DFT results

AuNdO3 (Pbcm, No. 57)
functional: r2SCAN shifted to the HSE06 gap
remark: 4f levels left out
direct absorption onset at α = 1 μm⁻¹: 3.67 eV
computed energy difference ΔE (absorption onset minus band gap): 0.08 eV
direct absorption onset at α = 10 μm⁻¹: 4.13 eV
direct contribution to the absorption coefficient at 589 nm: 0.00 per μm
photovoltaic efficiency limit of a 0.5 μm film from direct optical transitions: 0.6 %